| Compound | Symmetry | System | Theory | Result |
|---|---|---|---|---|
| Rh2NiAl | P4/mmm, tetragonal | - | HSEsol | density of states within about 0.2 eV of the Fermi level 0.514 states/eV per atom; mean Fermi velocity 4.469 10⁵ m/s |
| BaLaNiO4 | I4mm, tetragonal | - | PBEsol+SOC | density of states within about 0.2 eV of the Fermi level 0.169 states/eV per atom |
| Ta4Ga2CN | P-3m1 | - | TPSS | density of states within about 0.2 eV of the Fermi level 0.320 states/eV per atom |
| Ta2Sn | P63/mmc | on the lattice of Ta2Al | LDA | density of states within about 0.2 eV of the Fermi level 0.723 states/eV per atom |